At the hybrid DFT (HSE06) level, Cd4Ag4Bi3Sb [I4mm] shows a formation energy of 0.00 eV per atom.